Relaxed structures from a DFT study of Y on Ga's site at the threading edge (a-type) dislocation in GaN (P63mc)

They can include metastable forms and reference structures, such as a clean host or a free molecule. Learned potentials proposed many of the starting structures, and made any amorphous part.

The defect in the dipole's cell (Ga339N340Y, charge -1, net moment 1 μB), relaxed in r2SCAN:
680
Lattice="27.1054 0 -0.0001 1.511 27.6512 -0.0001 0 0 10.3674" pbc="T T T"
Ga 19.521 1.542 0
Ga 16.182 1.614 0.003
Ga 22.868 1.606 0.003
Ga 12.812 1.778 0.002
Ga 26.257 1.766 0.003
Ga 2.561 1.95 0.003
Ga 9.421 1.959 0.002
Ga 5.995 2.136 0
Ga 17.883 4.287 0
Ga 21.162 4.276 0
Ga 14.592 4.386 -0.001
Ga 24.466 4.357 -0.001
Ga 4.123 4.744 0.004
Ga 7.865 4.761 0.004
Ga 19.523 7.012 0
Ga 22.718 7.036 -0.001
Ga 16.337 7.073 0
Ga 10.043 7.403 -0.001
Ga 17.976 9.807 0.001
Ga 21.073 9.776 0.001
Ga 14.911 9.938 0.002
Ga 24.162 9.854 0.002
Ga 27.194 10.043 0.003
Ga 11.896 10.127 0.003
Ga 8.969 10.414 -0.001
Ga 16.491 12.681 0
Ga 25.592 12.757 0
Ga 13.499 12.888 0.001
Ga 1.446 13.051 0
Ga 10.526 13.118 0.002
Ga 4.453 13.261 0.002
Ga 7.514 13.282 0.003
Ga 12.072 15.855 0.003
Ga 2.902 15.966 0.003
Ga 5.971 16.05 0.004
Ga 9.044 16.009 0.005
Ga 13.664 18.599 0.001
Ga 1.304 18.678 0.001
Ga 10.605 18.743 0.005
Ga 4.394 18.792 0.004
Ga 7.506 18.813 0.005
Ga 15.389 21.306 0.007
Ga 26.682 21.356 0.007
Ga 2.729 21.499 0.004
Ga 9.095 21.548 0.004
Ga 12.26 21.457 0.003
Ga 5.911 21.564 0.004
Ga 17.388 23.899 0.002
Ga 24.686 23.925 0.003
Ga 14.069 24.103 0.003
Ga 28.022 24.13 0.004
Ga 10.778 24.244 0.002
Ga 4.226 24.261 0.003
Ga 7.505 24.299 0.003
Ga 19.338 26.493 0.003
Ga 22.729 26.496 0.003
Ga 15.917 26.675 0.003
Ga 26.165 26.683 0.003
Ga 2.463 26.864 0.003
Ga 12.534 26.858 0.003
Ga 5.841 27.011 0.002
Ga 9.169 27.009 0.002
N 17.978 9.814 1.946
N 21.077 9.78 1.945
N 14.906 9.949 1.949
N 24.169 9.859 1.945
N 11.878 10.141 1.948
N 27.211 10.053 1.945
N 3.036 10.374 1.927
N 8.943 10.416 1.928
N 5.989 10.649 1.904
N 19.525 12.561 1.933
N 22.572 12.584 1.933
N 16.5 12.699 1.941
N 25.583 12.772 1.939
N 13.507 12.908 1.946
N 1.438 13.062 1.938
N 10.532 13.131 1.941
N 4.439 13.29 1.933
N 7.527 13.31 1.934
N 21.036 15.297 1.905
N 18.04 15.423 1.929
N 24.027 15.47 1.93
N 15.075 15.675 1.942
N 26.981 15.776 1.939
N 12.081 15.874 1.945
N 2.892 15.985 1.941
N 9.055 16.027 1.944
N 5.972 16.065 1.943
N 19.568 18.104 1.898
N 22.489 18.126 1.898
N 16.671 18.431 1.929
N 25.384 18.493 1.929
N 13.665 18.618 1.945
N 1.304 18.694 1.943
N 4.393 18.801 1.948
N 7.509 18.821 1.949
N 10.611 18.756 1.949
N 18.513 21.153 1.941
N 23.54 21.18 1.944
N 19.521 1.522 1.967
N 16.188 1.585 1.97
N 22.863 1.573 1.969
N 26.259 1.737 1.967
N 12.81 1.754 1.967
N 2.566 1.925 1.97
N 9.416 1.938 1.97
N 5.995 2.102 1.976
N 17.883 4.274 1.963
N 21.164 4.261 1.963
N 24.473 4.337 1.964
N 14.586 4.371 1.964
N 0.733 4.503 1.966
N 11.241 4.54 1.967
N 4.169 4.716 1.975
N 7.817 4.734 1.976
N 19.524 7.007 1.956
N 22.732 7.03 1.956
N 16.325 7.071 1.957
N 25.954 7.146 1.957
N 13.122 7.211 1.959
N 2.093 7.364 1.955
N 9.892 7.414 1.957
N 5.212 7.798 1.955
N 6.78 7.809 1.956
N 15.427 21.307 1.96
N 26.643 21.351 1.96
N 2.715 21.493 1.956
N 9.101 21.546 1.957
N 12.277 21.456 1.956
N 5.91 21.56 1.956
N 17.459 23.89 1.974
N 24.613 23.908 1.975
N 14.093 24.079 1.964
N 27.999 24.1 1.964
N 4.219 24.24 1.963
N 10.786 24.226 1.963
N 7.506 24.284 1.963
N 19.343 26.448 1.979
N 22.722 26.449 1.979
N 15.918 26.646 1.967
N 26.164 26.648 1.967
N 2.461 26.832 1.966
N 12.537 26.83 1.966
N 5.837 26.985 1.968
N 9.173 26.985 1.969
N 21.031 23.613 2.079
Ga 19.904 19.952 2.402
Ga 22.152 19.973 2.4
Ga 17.849 0.659 2.594
Ga 21.195 0.659 2.594
Ga 14.464 0.83 2.596
Ga 24.594 0.829 2.596
Ga 0.896 1.014 2.597
Ga 11.077 1.015 2.597
Ga 4.311 1.185 2.594
Ga 7.677 1.186 2.594
Ga 16.218 3.433 2.595
Ga 19.521 3.37 2.594
Ga 22.831 3.419 2.595
Ga 12.88 3.592 2.595
Ga 26.187 3.572 2.596
Ga 2.484 3.762 2.6
Ga 9.497 3.778 2.6
Ga 5.995 3.978 2.6
Ga 17.91 6.118 2.595
Ga 21.134 6.103 2.594
Ga 14.688 6.215 2.595
Ga 24.372 6.178 2.594
Ga 0.527 6.337 2.594
Ga 11.45 6.38 2.594
Ga 3.817 6.537 2.596
Ga 8.176 6.558 2.597
Ga 19.52 8.848 2.595
Ga 16.404 8.914 2.596
Ga 22.648 8.87 2.595
Ga 25.754 8.983 2.597
Ga 13.325 9.055 2.598
Ga 1.699 9.188 2.6
Ga 10.292 9.246 2.6
Ga 4.611 9.554 2.594
Ga 7.378 9.57 2.593
Ga 17.981 11.65 2.592
Ga 21.057 11.613 2.59
Ga 24.129 11.694 2.592
Ga 14.945 11.795 2.595
Ga 27.151 11.896 2.594
Ga 11.946 11.993 2.595
Ga 3.007 12.196 2.595
Ga 8.973 12.238 2.596
Ga 5.988 12.405 2.596
Ga 19.514 14.385 2.581
Ga 22.572 14.407 2.581
Ga 16.496 14.536 2.59
Ga 25.583 14.608 2.59
Ga 13.52 14.759 2.592
Ga 1.44 14.895 2.592
Ga 10.527 14.963 2.595
Ga 4.448 15.094 2.597
Ga 7.507 15.115 2.598
Ga 21.037 17.102 2.553
Ga 18.051 17.253 2.571
Ga 24.017 17.3 2.573
Ga 15.118 17.526 2.586
Ga 26.948 17.616 2.587
Ga 12.103 17.712 2.594
Ga 2.872 17.808 2.595
Ga 5.956 17.886 2.597
Ga 9.047 17.85 2.597
Ga 16.926 20.254 2.591
Ga 25.137 20.308 2.594
Ga 13.814 20.449 2.595
Ga 1.16 20.517 2.596
Ga 4.328 20.628 2.595
Ga 7.503 20.649 2.595
Ga 10.669 20.586 2.595
Ga 19.116 22.9 2.612
Ga 22.949 22.922 2.614
Ga 15.716 23.122 2.587
Ga 26.363 23.162 2.588
Ga 2.59 23.32 2.592
Ga 12.404 23.285 2.591
Ga 5.873 23.392 2.593
Ga 9.134 23.379 2.593
Ga 21.032 25.507 2.611
Ga 17.58 25.717 2.589
Ga 24.493 25.732 2.59
Ga 14.186 25.906 2.594
Ga 27.906 25.925 2.594
Ga 4.179 26.076 2.594
Ga 7.505 26.124 2.593
Ga 10.825 26.065 2.593
N 17.913 6.122 4.548
N 21.128 6.11 4.548
N 14.711 6.215 4.547
N 24.348 6.183 4.546
N 0.447 6.329 4.543
N 11.534 6.367 4.545
N 3.56 6.496 4.524
N 8.438 6.515 4.525
N 19.517 8.84 4.539
N 16.405 8.903 4.54
N 22.643 8.862 4.539
N 13.342 9.039 4.54
N 25.74 8.97 4.537
N 1.661 9.169 4.534
N 10.333 9.222 4.536
N 4.539 9.539 4.505
N 7.453 9.555 4.506
N 17.969 11.63 4.532
N 21.056 11.595 4.53
N 24.139 11.674 4.531
N 14.938 11.778 4.537
N 27.157 11.881 4.534
N 11.941 11.972 4.538
N 3.004 12.19 4.526
N 8.978 12.23 4.527
N 5.989 12.368 4.515
N 19.5 14.35 4.514
N 22.588 14.373 4.514
N 16.49 14.523 4.529
N 25.591 14.597 4.528
N 13.511 14.739 4.537
N 1.449 14.884 4.531
N 10.519 14.951 4.536
N 4.456 15.077 4.531
N 7.5 15.097 4.532
N 21.04 17.015 4.472
N 18.076 17.247 4.503
N 23.995 17.295 4.506
N 15.133 17.509 4.533
N 26.934 17.605 4.531
N 12.107 17.7 4.54
N 2.867 17.799 4.538
N 9.044 17.841 4.54
N 5.953 17.878 4.539
N 20.241 19.868 4.481
N 21.816 19.881 4.482
N 17.09 20.242 4.541
N 24.976 20.3 4.544
N 28.211 20.516 4.55
N 4.311 20.63 4.548
N 10.684 20.585 4.549
N 7.501 20.651 4.548
N 17.843 0.692 4.562
N 21.2 0.694 4.562
N 14.464 0.855 4.559
N 24.594 0.859 4.559
N 0.894 1.041 4.56
N 11.078 1.038 4.56
N 4.316 1.217 4.564
N 7.672 1.216 4.564
N 19.52 3.389 4.557
N 22.83 3.441 4.556
N 16.217 3.452 4.556
N 12.887 3.607 4.556
N 26.18 3.591 4.556
N 2.472 3.776 4.563
N 9.511 3.788 4.564
N 5.996 4.037 4.576
N 13.869 20.444 4.551
N 19.175 22.939 4.587
N 22.892 22.962 4.589
N 15.741 23.131 4.552
N 26.339 23.175 4.551
N 2.58 23.334 4.553
N 12.413 23.296 4.554
N 5.87 23.404 4.553
N 9.135 23.389 4.553
N 21.032 25.572 4.602
N 17.586 25.744 4.558
N 24.487 25.763 4.558
N 14.19 25.927 4.558
N 27.901 25.95 4.558
N 4.18 26.102 4.559
N 7.505 26.143 4.558
N 10.823 26.087 4.559
Ga 4.884 7.717 5.09
Ga 7.11 7.731 5.091
Ga 19.651 18.11 5.141
Ga 22.41 18.133 5.147
Ga 19.521 1.542 5.187
Ga 16.187 1.608 5.185
Ga 22.862 1.6 5.185
Ga 12.816 1.773 5.186
Ga 26.252 1.761 5.186
Ga 2.559 1.946 5.186
Ga 9.423 1.955 5.186
Ga 5.995 2.132 5.183
Ga 17.883 4.287 5.184
Ga 21.162 4.276 5.184
Ga 14.594 4.384 5.183
Ga 24.465 4.355 5.183
Ga 0.711 4.515 5.181
Ga 11.263 4.548 5.181
Ga 4.122 4.743 5.187
Ga 7.866 4.759 5.188
Ga 19.523 7.012 5.184
Ga 22.718 7.036 5.183
Ga 16.337 7.073 5.183
Ga 25.908 7.149 5.182
Ga 13.169 7.209 5.182
Ga 1.944 7.356 5.183
Ga 10.044 7.403 5.183
Ga 17.975 9.809 5.185
Ga 21.073 9.776 5.184
Ga 14.913 9.943 5.186
Ga 24.163 9.855 5.186
Ga 27.192 10.048 5.186
Ga 11.897 10.129 5.187
Ga 3.012 10.376 5.182
Ga 8.969 10.415 5.183
Ga 5.99 10.574 5.171
Ga 19.519 12.55 5.181
Ga 22.578 12.573 5.182
Ga 16.498 12.694 5.183
Ga 25.586 12.77 5.183
Ga 13.502 12.893 5.185
Ga 1.443 13.057 5.184
Ga 10.527 13.121 5.187
Ga 4.451 13.264 5.186
Ga 7.514 13.283 5.186
Ga 21.038 15.268 5.173
Ga 18.054 15.429 5.174
Ga 24.016 15.477 5.174
Ga 15.076 15.661 5.182
Ga 26.982 15.767 5.182
Ga 12.078 15.859 5.187
Ga 2.897 15.97 5.187
Ga 9.046 16.011 5.189
Ga 5.97 16.052 5.188
Ga 16.724 18.409 5.183
Ga 25.335 18.474 5.185
Ga 13.691 18.6 5.188
Ga 1.279 18.679 5.188
Ga 10.617 18.744 5.19
Ga 4.383 18.793 5.189
Ga 7.506 18.813 5.189
Ga 18.836 21.087 5.155
Ga 23.22 21.112 5.16
Ga 15.545 21.285 5.176
Ga 26.529 21.335 5.177
Ga 12.316 21.449 5.185
Ga 2.675 21.492 5.185
Ga 9.109 21.545 5.187
Ga 5.899 21.561 5.187
Ga 21.032 23.684 5.234
Ga 17.486 23.894 5.173
Ga 24.586 23.916 5.174
Ga 14.116 24.082 5.182
Ga 27.976 24.109 5.183
Ga 10.794 24.235 5.185
Ga 4.211 24.252 5.185
Ga 7.506 24.293 5.186
Ga 19.335 26.483 5.188
Ga 22.73 26.486 5.188
Ga 15.928 26.663 5.187
Ga 26.154 26.67 5.187
Ga 12.543 26.847 5.186
Ga 2.454 26.853 5.187
Ga 5.838 27.005 5.185
Ga 9.171 27.003 5.185
N 26.26 1.737 7.15
N 17.883 4.273 7.147
N 21.164 4.26 7.146
N 24.474 4.338 7.147
N 14.586 4.372 7.148
N 0.733 4.503 7.149
N 19.524 7.007 7.139
N 22.732 7.03 7.139
N 16.325 7.071 7.14
N 25.954 7.146 7.14
N 13.122 7.211 7.142
N 2.092 7.364 7.138
N 9.892 7.414 7.14
N 5.212 7.798 7.138
N 6.78 7.809 7.139
N 17.977 9.813 7.13
N 21.077 9.779 7.128
N 24.169 9.859 7.129
N 14.907 9.95 7.132
N 11.878 10.141 7.131
N 27.21 10.054 7.128
N 3.036 10.375 7.11
N 8.943 10.416 7.111
N 5.989 10.649 7.088
N 19.525 12.559 7.117
N 22.573 12.582 7.117
N 16.502 12.701 7.123
N 25.581 12.776 7.121
N 13.507 12.909 7.129
N 1.437 13.063 7.122
N 10.532 13.131 7.125
N 4.439 13.29 7.116
N 7.527 13.311 7.117
N 21.036 15.288 7.095
N 18.046 15.429 7.105
N 24.02 15.477 7.105
N 15.076 15.676 7.125
N 26.979 15.776 7.122
N 12.083 15.874 7.128
N 2.89 15.986 7.125
N 9.056 16.027 7.127
N 5.971 16.065 7.127
N 19.587 18.102 7.051
N 22.468 18.131 7.059
N 16.681 18.425 7.118
N 25.374 18.486 7.119
N 13.671 18.616 7.128
N 1.297 18.692 7.127
N 4.391 18.8 7.131
N 7.509 18.82 7.132
N 10.614 18.756 7.132
N 18.582 21.104 7.065
N 23.468 21.128 7.07
N 15.447 21.304 7.119
N 26.623 21.349 7.119
N 2.709 21.492 7.133
N 9.102 21.545 7.137
N 12.284 21.455 7.133
N 5.908 21.559 7.137
N 17.425 23.894 7.128
N 24.647 23.913 7.128
N 14.087 24.078 7.14
N 28.005 24.099 7.14
N 4.22 24.24 7.144
N 10.785 24.226 7.144
N 7.506 24.283 7.145
N 2.462 26.831 7.148
N 12.536 26.83 7.149
N 19.521 1.52 7.154
N 16.186 1.587 7.151
N 22.864 1.575 7.151
N 12.809 1.754 7.151
N 2.567 1.924 7.152
N 9.416 1.938 7.153
N 5.995 2.102 7.16
N 11.24 4.54 7.15
N 4.169 4.716 7.158
N 7.817 4.734 7.159
N 19.328 26.455 7.156
N 22.737 26.456 7.156
N 15.917 26.645 7.151
N 26.166 26.647 7.151
N 5.837 26.985 7.151
N 9.173 26.985 7.151
N 21.03 23.615 7.26
Ga 21.035 17.086 7.748
Ga 17.843 0.664 7.782
Ga 21.201 0.664 7.782
Ga 14.462 0.83 7.779
Ga 24.596 0.83 7.779
Ga 0.897 1.014 7.78
Ga 11.076 1.015 7.779
Ga 4.311 1.185 7.777
Ga 7.677 1.186 7.777
Ga 16.216 3.434 7.779
Ga 19.521 3.37 7.779
Ga 22.832 3.421 7.779
Ga 12.879 3.592 7.779
Ga 26.188 3.572 7.779
Ga 2.485 3.762 7.783
Ga 9.497 3.778 7.783
Ga 5.995 3.978 7.783
Ga 17.91 6.118 7.778
Ga 21.134 6.103 7.778
Ga 14.688 6.215 7.778
Ga 24.372 6.178 7.778
Ga 0.527 6.338 7.777
Ga 11.45 6.38 7.778
Ga 3.817 6.538 7.779
Ga 8.175 6.558 7.78
Ga 19.52 8.847 7.778
Ga 16.404 8.914 7.78
Ga 22.648 8.869 7.779
Ga 25.755 8.983 7.781
Ga 13.325 9.055 7.781
Ga 1.698 9.189 7.783
Ga 10.292 9.246 7.784
Ga 4.611 9.554 7.777
Ga 7.378 9.57 7.777
Ga 17.98 11.649 7.777
Ga 21.057 11.611 7.774
Ga 24.129 11.693 7.777
Ga 14.946 11.796 7.778
Ga 27.149 11.898 7.777
Ga 11.946 11.993 7.779
Ga 3.007 12.196 7.778
Ga 8.973 12.238 7.779
Ga 5.988 12.405 7.779
Ga 19.51 14.38 7.769
Ga 22.576 14.403 7.77
Ga 16.5 14.539 7.773
Ga 25.579 14.611 7.772
Ga 13.521 14.759 7.776
Ga 1.439 14.895 7.777
Ga 10.527 14.964 7.779
Ga 4.448 15.094 7.781
Ga 7.507 15.115 7.781
Ga 18.062 17.25 7.773
Ga 24.005 17.298 7.775
Ga 15.119 17.522 7.777
Ga 26.946 17.613 7.778
Ga 12.105 17.712 7.778
Ga 2.87 17.809 7.78
Ga 5.955 17.886 7.78
Ga 9.048 17.851 7.78
Ga 19.804 19.857 7.834
Ga 16.925 20.249 7.772
Ga 25.137 20.304 7.772
Ga 1.154 20.517 7.77
Ga 13.819 20.45 7.769
Ga 4.326 20.628 7.774
Ga 7.503 20.649 7.776
Ga 10.671 20.586 7.774
Ga 18.982 22.862 7.762
Ga 23.084 22.887 7.764
Ga 15.69 23.12 7.772
Ga 26.389 23.16 7.773
Ga 2.595 23.319 7.773
Ga 12.398 23.285 7.772
Ga 5.874 23.391 7.775
Ga 9.133 23.378 7.775
Ga 21.032 25.562 7.772
Ga 17.572 25.716 7.78
Ga 24.501 25.731 7.781
Ga 14.182 25.906 7.776
Ga 27.909 25.924 7.776
Ga 4.18 26.076 7.776
Ga 7.505 26.124 7.776
Ga 10.824 26.064 7.776
Ga 22.246 19.886 7.851
N 19.586 19.801 9.649
N 17.832 0.705 9.749
N 21.212 0.707 9.749
N 14.458 0.864 9.742
N 24.6 0.869 9.742
N 0.899 1.05 9.743
N 11.074 1.046 9.743
N 4.317 1.222 9.748
N 7.671 1.22 9.748
N 19.52 3.39 9.74
N 22.833 3.447 9.739
N 16.214 3.457 9.74
N 12.885 3.611 9.74
N 26.181 3.596 9.739
N 2.473 3.779 9.747
N 9.509 3.791 9.747
N 17.914 6.123 9.732
N 21.128 6.11 9.731
N 14.711 6.217 9.731
N 24.349 6.184 9.73
N 0.448 6.33 9.727
N 11.533 6.367 9.728
N 3.561 6.496 9.707
N 8.438 6.515 9.708
N 19.517 8.839 9.723
N 16.405 8.902 9.724
N 22.642 8.861 9.722
N 13.34 9.037 9.723
N 25.74 8.97 9.721
N 1.663 9.166 9.717
N 10.332 9.221 9.72
N 4.54 9.537 9.689
N 7.453 9.554 9.689
N 17.97 11.628 9.716
N 21.056 11.594 9.713
N 24.138 11.673 9.715
N 14.932 11.768 9.719
N 27.163 11.872 9.717
N 11.938 11.969 9.722
N 3.008 12.186 9.709
N 8.977 12.229 9.711
N 5.99 12.366 9.699
N 19.501 14.353 9.7
N 22.587 14.376 9.7
N 16.472 14.499 9.71
N 25.608 14.574 9.709
N 13.501 14.729 9.72
N 1.459 14.874 9.715
N 10.514 14.947 9.719
N 4.46 15.073 9.714
N 7.5 15.094 9.715
N 21.038 17.056 9.664
N 18.021 17.189 9.694
N 24.047 17.241 9.695
N 15.092 17.489 9.717
N 26.974 17.585 9.716
N 12.087 17.693 9.723
N 2.886 17.792 9.72
N 9.038 17.837 9.723
N 5.958 17.874 9.722
N 22.45 19.847 9.672
N 16.801 20.236 9.713
N 25.263 20.294 9.711
N 13.767 20.443 9.724
N 1.206 20.514 9.722
N 4.342 20.628 9.727
N 7.5 20.649 9.729
N 10.65 20.583 9.728
N 18.859 22.852 9.692
N 23.212 22.885 9.693
N 15.649 23.147 9.739
N 26.431 23.192 9.739
N 2.612 23.341 9.736
N 12.381 23.303 9.737
N 5.878 23.407 9.736
N 9.127 23.392 9.736
N 21.034 25.659 9.733
N 17.567 25.752 9.747
N 24.508 25.773 9.747
N 14.174 25.943 9.74
N 27.917 25.966 9.74
N 4.187 26.109 9.742
N 7.505 26.148 9.741
N 10.816 26.094 9.742
N 5.996 4.04 9.759
Y 21.033 23.428 10.191
Ga 4.885 7.716 10.274
Ga 7.11 7.731 10.275
Ga 19.592 18.102 10.344
Ga 22.464 18.136 10.345
Ga 16.682 18.399 10.349
Ga 0.712 4.517 10.365
Ga 11.261 4.55 10.364
Ga 25.908 7.149 10.365
Ga 13.168 7.208 10.366
Ga 1.946 7.356 10.366
Ga 3.013 10.373 10.366
Ga 5.99 10.573 10.355
Ga 19.521 12.552 10.365
Ga 22.576 12.575 10.366
Ga 21.038 15.292 10.35
Ga 18.032 15.403 10.363
Ga 24.036 15.454 10.364
Ga 15.066 15.65 10.364
Ga 26.991 15.756 10.364
Ga 25.375 18.464 10.351
Ga 18.477 21.066 10.35
Ga 23.585 21.1 10.354
